Calculated properties

Ru2Ga3 in I4/mmm by HSE -> enthalpy of formation -0.48 eV atom⁻¹
TiRhAg in C2/c by vdW-DF-C09 (remark: doubtful: it includes the strain energy of another functional's geometry) -> enthalpy of formation -0.35 eV atom⁻¹
intermetallic YMgAl in P-62m by HSE (remark: doubtful: it includes the strain energy of another functional's geometry) -> enthalpy of formation -0.23 eV atom⁻¹
Cs6OTe2 in P-3m1 by PBEsol+D3(BJ) -> enthalpy of formation -1.16 eV atom⁻¹
RbPbSbBr4Cl2 in C2 by revTPSS (remark: doubtful: it includes the strain energy of another functional's geometry) -> enthalpy of formation -1.14 eV atom⁻¹
intermetallic TiTaMo2 in Pmmm by HSE -> enthalpy of formation -0.04 eV atom⁻¹
potassium silver fluoride (KAgF2) in R-3m by r2SCAN+D4+SOC -> enthalpy of formation -1.98 eV atom⁻¹
MgZn3S4 in P3m1 by GGA-PBEsol -> enthalpy of formation -0.96 eV atom⁻¹
Hg6S3Se2Te in R3m by PET-OMat-S (machine-learned potential) -> enthalpy of formation -0.13 eV atom⁻¹
ordered Ga0.5Al0.5Se in P-6m2 by PET-OMAD-S+D3(BJ) (machine-learned potential) -> enthalpy of formation -0.56 eV atom⁻¹
Zn2Al2S2Se3 in P-3m1 by DFT-LDA -> enthalpy of formation -0.81 eV atom⁻¹
ordered TaSi1.5Ge0.5C2 in I-4m2 by GGA-PBEsol -> enthalpy of formation 0.26 eV atom⁻¹
intermetallic TaHfW3 in I4mm by rev-vdW-DF2 (remark: doubtful: it includes the strain energy of another functional's geometry) -> enthalpy of formation -0.01 eV atom⁻¹
ordered Ta0.5Nb0.5W0.5Mo0.5 in F-43m by TM -> enthalpy of formation -0.11 eV atom⁻¹
ordered In0.2Ga0.8Sb in Imm2 by optB88-vdW (remark: doubtful: it includes the strain energy of another functional's geometry) -> enthalpy of formation -0.12 eV atom⁻¹
intermetallic Ca3PdAg2 in P4/mmm by DFT-LDA -> enthalpy of formation -0.44 eV atom⁻¹